Compound & Symmetry & System & Method & Remark & Energy measured from that of the Cm ordering with an unlike-pair fraction of 37% [meV/atom] \\
\hline
InAl2B2As5 & C2 & Cm atomic arrangement with 53% mixed pairs & MN15 & doubtful: it includes the strain energy of another functional's geometry & -5.338 \\
Fr5BrClI3 & P-1 & P1 atomic arrangement with 42% mixed pairs & HSE06 & doubtful: it includes the strain energy of another functional's geometry & 0.614 \\
MgCd3ZnS3Se2 & Cm & Cm atomic arrangement with 42% mixed pairs & WC & doubtful: it includes the strain energy of another functional's geometry & -9.021 \\